Simulation summary

LAK on r²SCAN geometries run on amorphous In-Ga-Zn oxide (In:Ga:Zn = 3:2:1), Ga atom (bonded to 4 O; 3.80 Å from the defect) at an O vacancy holding two H (charge 0; as two H on metals; the missing O was bonded to 2 In, 1 Ga and 1 Zn; nearest metals Zn at 1.9 Å, Ga at 2.1 Å, In at 2.5 Å, In at 3.1 Å and In at 3.6 Å) (remark: such values missed their lab check; a learned potential made the glass) finished: ⁷¹Ga C_Q = 28.8 MHz
r²SCAN run on amorphous InGaZnO4 of low density (5.24 g/cm³), Ga atom (neighbours O at 1.85, 1.88, 2.02 and 2.09 Å; H at 1.68 Å; nearest metal Zn at 3.13 Å; 1.68 Å from the defect) at an O vacancy holding one H (charge -1; as H on metal; the missing O was bonded to 1 In, 1 Ga and 1 Zn; nearest metals Zn at 1.5 Å, Ga at 1.9 Å, In at 2.2 Å, Zn at 2.7 Å and In at 3.1 Å) (remark: such values missed their lab check; a learned potential made the glass; metals trap two of the electrons, and in HSE06 such forms are almost never as stable as charge +1; the sign means little, as η is near 1) finished: ⁷¹Ga C_Q = -12.3 MHz, η (EFG) = 0.89
r²SCAN with semicore states run on amorphous indium-gallium oxide (1:5 In:Ga), Ga atom (bonded to 4 O at 1.83 to 1.93 Å), sample 2, generated by quenching, no defect introduced (remark: such values missed their lab check; a learned potential made the glass) finished: ⁷¹Ga C_Q = 14.4 MHz
LAK on r²SCAN geometries run on amorphous gallium-zinc oxide (2:1 Ga:Zn), Ga atom (bonded to 4 O at 1.81 to 1.90 Å) (the lower in coupling of 2 such), sample 1, generated by quenching, no defect introduced (remark: such values missed their lab check; a learned potential made the glass) finished: ⁷¹Ga C_Q = 14.9 MHz
HSE06 on r²SCAN geometries run on non-crystalline In–Ga–Zn oxide with [In]:[Ga]:[Zn] = 1:3:2, Ga atom (bonded to 4 O; 3.63 Å from the defect) at an O vacancy (charge 0; the missing O was bonded to 1 In, 1 Ga and 2 Zn; nearest metals Ga at 1.4 Å, Zn at 1.4 Å, In at 2.5 Å, Zn at 2.7 Å and Zn at 3.4 Å) (remark: such values missed their lab check; a learned potential made the glass; the sign means little, as η is near 1) finished: ⁷¹Ga C_Q = 13.4 MHz
HSE06 on r²SCAN geometries run on amorphous gallium-zinc oxide (5:1 Ga:Zn), Ga atom (bonded to 5 O; 3.60 Å from the defect) at an O vacancy (charge 0; the missing O was bonded to 3 Ga; nearest metals Ga at 1.4 Å, Ga at 1.5 Å, Ga at 2.1 Å, Ga at 3.2 Å and Ga at 3.3 Å) (remark: such values missed their lab check; a learned potential made the glass) finished: ⁷¹Ga C_Q = -10.2 MHz
HSE06 on r²SCAN geometries run on a-Ga2O3, Ga atom (bonded to 4 O; 3.25 Å from the defect) at an O vacancy holding one H (charge -1; as H on metal; the missing O was bonded to 3 Ga; nearest metals Ga at 1.3 Å, Ga at 1.8 Å, Ga at 2.5 Å, Ga at 3.0 Å and Ga at 3.1 Å) (remark: such values missed their lab check; a learned potential made the glass; metals trap two of the electrons, and in HSE06 such forms are almost never as stable as charge +1) finished: ⁷¹Ga C_Q = -7.0 MHz
HSE06 on r²SCAN geometries run on amorphous indium-gallium oxide (1:1 In:Ga), Ga atom (bonded to 5 O; 3.60 Å from the defect) at interstitial H (charge -1; as a hydroxyl; nearest metals Ga at 2.6 Å, In at 2.6 Å, In at 2.6 Å, In at 2.7 Å and In at 3.2 Å) (remark: such values missed their lab check; a learned potential made the glass; it may ionize in a larger cell; metals trap two of the electrons, and in HSE06 such forms are almost never as stable as charge +1) finished: ⁷¹Ga C_Q = -21.7 MHz
LAK on r²SCAN geometries run on amorphous gallium-zinc oxide (1:2 Ga:Zn), Ga atom (neighbours O at 1.83, 1.83, 1.84 and 1.88 Å; nearest metal Zn at 3.06 Å; 2.4 Å from the defect) at interstitial H (charge +1; as a hydroxyl; nearest metals Ga at 2.4 Å, Zn at 2.5 Å, Zn at 2.5 Å, Zn at 2.6 Å and Zn at 2.8 Å) (remark: such values missed their lab check; a learned potential made the glass; includes a lasting rearrangement of the glass) finished: ⁷¹Ga C_Q = 11.5 MHz, η (EFG) = 0.11
LAK on r²SCAN geometries run on non-crystalline In–Ga–Zn oxide with [In]:[Ga]:[Zn] = 4:1:1, Ga atom (bonded to 5 O; 3.35 Å from the defect) at interstitial H (charge -1; as H on metal; nearest metals In at 1.8 Å, Zn at 2.1 Å, In at 2.6 Å, Zn at 2.8 Å and In at 3.0 Å) (remark: such values missed their lab check; a learned potential made the glass; usually not the lowest form at this charge) finished: ⁷¹Ga C_Q = 23.6 MHz
LAK on r²SCAN geometries run on amorphous In-Ga-Zn oxide (In:Ga:Zn = 2:3:1), Ga atom (bonded to 5 O; 3.18 Å from the defect) at an O vacancy holding one H (charge +1; as H on metal; the missing O was bonded to 1 In and 2 Ga; nearest metals Ga at 2.0 Å, In at 2.0 Å, Ga at 2.4 Å, Ga at 3.5 Å and Zn at 3.5 Å) (remark: such values missed their lab check; a learned potential made the glass) finished: ⁷¹Ga C_Q = -21.2 MHz
HSE06 on r²SCAN geometries run on amorphous In-Ga-Zn oxide (In:Ga:Zn = 2:1:1), Ga atom (bonded to 5 O; 2.62 Å from the defect) at an O vacancy holding two H (charge +2; as one H on metal and a hydroxyl; the missing O was bonded to 2 Ga and 1 Zn; nearest metals Ga at 1.8 Å, Ga at 1.9 Å, Zn at 2.1 Å, Ga at 2.5 Å and Ga at 3.7 Å) (remark: such values missed their lab check; a learned potential made the glass) finished: ⁷¹Ga C_Q = 6.7 MHz
HSE06 on r²SCAN geometries run on non-crystalline In–Ga–Zn oxide with [In]:[Ga]:[Zn] = 1:4:1, Ga atom (bonded to 4 O and 1 H; to 4 O without the defect; 1.66 Å from the defect) at interstitial H (charge -1; as H on metal; nearest metals Ga at 1.6 Å, Ga at 1.7 Å, Ga at 2.9 Å, Ga at 3.1 Å and Ga at 3.2 Å) (remark: such values missed their lab check; a learned potential made the glass; usually not the lowest form at this charge) finished: ⁷¹Ga C_Q = 16.4 MHz
LAK on r²SCAN geometries run on non-crystalline In–Ga–Zn oxide with [In]:[Ga]:[Zn] = 2:2:1, Ga atom (bonded to 4 O at 1.79 to 1.99 Å), sample 7, generated by quenching, no defect introduced (remark: such values missed their lab check; a learned potential made the glass) finished: ⁷¹Ga C_Q = 30.9 MHz
r²SCAN run on amorphous In-Ga-Zn oxide (In:Ga:Zn = 5:1:3), Ga atom (bonded to 4 O; 2.98 Å from the defect) at interstitial H (charge -1; as a hydroxyl; nearest metals Zn at 2.3 Å, Zn at 2.6 Å, Zn at 2.6 Å, In at 2.7 Å and Ga at 3.0 Å) (remark: such values missed their lab check; a learned potential made the glass; it may ionize in a larger cell; metals trap two of the electrons, and in HSE06 such forms are almost never as stable as charge +1) finished: ⁷¹Ga C_Q = -20.3 MHz, η (EFG) = 0.29
r²SCAN run on amorphous indium-gallium oxide (2:1 In:Ga), Ga atom (bonded to 5 O at 1.86 to 2.04 Å), sample 2, generated by quenching, no defect introduced (remark: such values missed their lab check; a learned potential made the glass) finished: ⁷¹Ga C_Q = 8.1 MHz, η (EFG) = 0.37
r²SCAN run on non-crystalline In–Ga–Zn oxide with [In]:[Ga]:[Zn] = 5:1:6, Ga atom (bonded to 4 O; 3.30 Å from the defect) at interstitial H (charge -1; as a hydroxyl; nearest metals Zn at 2.4 Å, Zn at 2.5 Å, In at 2.6 Å, In at 2.6 Å and In at 3.1 Å) (remark: such values missed their lab check; a learned potential made the glass; it may ionize in a larger cell; metals trap two of the electrons, and in HSE06 such forms are almost never as stable as charge +1; includes a lasting rearrangement of the glass) finished: ⁷¹Ga C_Q = 24.8 MHz, η (EFG) = 0.25
r²SCAN run on amorphous In-Ga-Zn oxide (In:Ga:Zn = 1:2:1), Ga atom (bonded to 4 O; 3.58 Å from the defect) at an O vacancy holding two H (charge 0; as two H on metals; the missing O was bonded to 1 Ga and 3 Zn; nearest metals Zn at 1.7 Å, Zn at 1.9 Å, Zn at 1.9 Å, Ga at 2.4 Å and In at 3.5 Å) (remark: such values missed their lab check; a learned potential made the glass; includes a lasting rearrangement of the glass) finished: ⁷¹Ga C_Q = 15.5 MHz, η (EFG) = 0.38
LAK on r²SCAN geometries run on non-crystalline In–Ga–Zn oxide with [In]:[Ga]:[Zn] = 4:2:3, Ga atom (bonded to 4 O; 3.01 Å from the defect) at interstitial H (charge +1; as a hydroxyl; nearest metals Zn at 2.3 Å, Zn at 2.4 Å, Zn at 2.4 Å, In at 2.5 Å and Ga at 3.0 Å) (remark: such values missed their lab check; a learned potential made the glass) finished: ⁷¹Ga C_Q = 18.0 MHz
r²SCAN run on non-crystalline In–Ga–Zn oxide with [In]:[Ga]:[Zn] = 1:3:6, Ga atom (bonded to 4 O and 1 H; to 4 O without the defect; 1.90 Å from the defect) at an O vacancy holding one H (charge -1; as H on metal; the missing O was bonded to 2 Ga and 2 Zn; nearest metals Ga at 1.3 Å, Zn at 1.8 Å, Zn at 2.0 Å, Zn at 3.1 Å and Ga at 3.6 Å) (remark: such values missed their lab check; a learned potential made the glass; metals trap two of the electrons, and in HSE06 such forms are almost never as stable as charge +1; includes a lasting rearrangement of the glass) finished: ⁷¹Ga C_Q = 13.9 MHz, η (EFG) = 0.65
r²SCAN run on amorphous indium-gallium oxide (1:2 In:Ga), Ga atom (bonded to 4 O; 2.44 Å from the defect) at interstitial H (charge +1; as a hydroxyl; nearest metals Ga at 2.4 Å, In at 2.5 Å, Ga at 2.6 Å, In at 2.7 Å and Ga at 2.8 Å) (remark: such values missed their lab check; a learned potential made the glass) finished: ⁷¹Ga C_Q = -7.8 MHz, η (EFG) = 0.37
r²SCAN run on amorphous gallium-zinc oxide (1:1 Ga:Zn), Ga atom (bonded to 4 O; 2.67 Å from the defect) at an O vacancy (charge 0; the missing O was bonded to 2 Ga and 1 Zn; nearest metals Zn at 1.6 Å, Ga at 1.6 Å, Ga at 2.7 Å, Zn at 3.7 Å and Ga at 3.7 Å) (remark: such values missed their lab check; a learned potential made the glass) finished: ⁷¹Ga C_Q = -21.0 MHz, η (EFG) = 0.85
LAK on r²SCAN geometries run on non-crystalline In–Ga–Zn oxide with [In]:[Ga]:[Zn] = 10:1:1, Ga atom (bonded to 4 O; 3.80 Å from the defect) at an O vacancy (charge 0; the missing O was bonded to 3 In; nearest metals In at 1.4 Å, In at 2.1 Å, In at 2.2 Å, In at 3.2 Å and In at 3.6 Å) (remark: such values missed their lab check; a learned potential made the glass) finished: ⁷¹Ga C_Q = 13.5 MHz
LAK on r²SCAN geometries run on non-crystalline In–Ga–Zn oxide with [In]:[Ga]:[Zn] = 3:1:1, Ga atom (bonded to 4 O; 3.08 Å from the defect) at interstitial H (charge +1; as a hydroxyl; nearest metals In at 2.4 Å, In at 2.5 Å, In at 2.6 Å, Ga at 3.1 Å and In at 3.1 Å) (remark: such values missed their lab check; a learned potential made the glass) finished: ⁷¹Ga C_Q = -18.7 MHz
LAK on r²SCAN geometries run on amorphous In-Ga-Zn oxide (In:Ga:Zn = 1:1:2), Ga atom (bonded to 4 O; 2.82 Å from the defect) at interstitial H (charge -1; as H on metal; nearest metals Zn at 1.6 Å, Zn at 1.9 Å, Zn at 2.6 Å, Ga at 2.8 Å and Zn at 3.2 Å) (remark: such values missed their lab check; a learned potential made the glass; usually not the lowest form at this charge) finished: ⁷¹Ga C_Q = 16.9 MHz
r²SCAN run on amorphous In-Ga-Zn oxide (In:Ga:Zn = 3:1:2), Ga atom (bonded to 4 O; 3.55 Å from the defect) at an O vacancy holding one H (charge -1; as H on metal; the missing O was bonded to 3 In; nearest metals In at 1.5 Å, In at 2.2 Å, Ga at 2.5 Å, In at 2.7 Å and In at 3.5 Å) (remark: such values missed their lab check; a learned potential made the glass; it may ionize in a larger cell; metals trap two of the electrons, and in HSE06 such forms are almost never as stable as charge +1; includes a lasting rearrangement of the glass) finished: ⁷¹Ga C_Q = -10.8 MHz, η (EFG) = 0.80
r²SCAN run on non-crystalline In–Ga–Zn oxide with [In]:[Ga]:[Zn] = 1:1:4, Ga atom (bonded to 4 O; 3.81 Å from the defect) at an O vacancy (charge 0; the missing O was bonded to 1 In, 1 Ga and 2 Zn; nearest metals Ga at 1.6 Å, Zn at 1.7 Å, In at 2.4 Å, Zn at 2.6 Å and Zn at 3.3 Å) (remark: such values missed their lab check; a learned potential made the glass) finished: ⁷¹Ga C_Q = 9.9 MHz, η (EFG) = 0.33